DFT results

Task: estimate the PET-OMat-S (machine-learned potential) result for CuIr (C2/m).
Answer: lowest ω_opt(Γ) (< 0 if imaginary) 82.57 cm^-1

Task: estimate the SevenNet-l3i5 (machine-learned potential) result for Ir2Ti2Y (I4/mmm) (remark: doubtful: it relaxed to a cell whose proportions differ from the given one's by over 8%).
Answer: lowest ω_opt(Γ) (< 0 if imaginary) 63.74 cm^-1

Task: estimate the SevenNet-0 (machine-learned potential) result for Sr4SbTe2Cl (I4/mmm).
Answer: lowest ω_opt(Γ) (< 0 if imaginary) -43.18 cm^-1

Task: estimate the PET-OMat-S (machine-learned potential) result for Sc8Y (I4/mmm).
Answer: lowest ω_opt(Γ) (< 0 if imaginary) 114.3 cm^-1

Q: What does SevenNet-l3i5 (machine-learned potential) give for VTiN (P21/c)?
A: The lowest ω_opt(Γ) (< 0 if imaginary) is 139.9 cm^-1.

Q: What does PET-OMat-S (machine-learned potential) give for Nb2VMo (F-43m)?
A: The lowest ω_opt(Γ) (< 0 if imaginary) is 177.0 cm^-1.

Task: estimate the SevenNet-0 (machine-learned potential) result for Ni3HfGe2 (P63/mmc).
Answer: lowest ω_opt(Γ) (< 0 if imaginary) 26.00 cm^-1

Q: What does PET-OMat-S (machine-learned potential) give for In3AuSr2 (Cm)?
A: The lowest ω_opt(Γ) (< 0 if imaginary) is 48.23 cm^-1.

Q: What does MACE-MPA-0 (machine-learned potential) give for Rb2Cd2OSe2 (C2/m)?
A: The lowest ω_opt(Γ) (< 0 if imaginary) is 51.65 cm^-1.

Q: What does PET-OMat-S (machine-learned potential) give for CaPb4S5 (Immm)?
A: The lowest ω_opt(Γ) (< 0 if imaginary) is 38.77 cm^-1.

Q: What does PBEsol give for Y3Te2S2 (C2/m)?
A: The lowest ω_opt(Γ) (< 0 if imaginary) is 64.84 cm^-1.

Task: estimate the MACE-MPA-0 (machine-learned potential) result for RhNiF6 (P312).
Answer: lowest ω_opt(Γ) (< 0 if imaginary) 136.2 cm^-1

Task: estimate the PET-OMAD-S (machine-learned potential) result for ZnRh2Y3Mg3 (P-62m).
Answer: lowest ω_opt(Γ) (< 0 if imaginary) 96.39 cm^-1

Task: estimate the PET-OMAD-S (machine-learned potential) result for Al3CuPt (P3m1).
Answer: lowest ω_opt(Γ) (< 0 if imaginary) 108.7 cm^-1

Task: estimate the EAM (force field) result for Pt2PdCu3 (P4/mmm).
Answer: lowest ω_opt(Γ) (< 0 if imaginary) 61.19 cm^-1

Q: What does PET-OMAD-S (machine-learned potential) give for Pt6Y2P (R-3m)?
A: The lowest ω_opt(Γ) (< 0 if imaginary) is 56.04 cm^-1.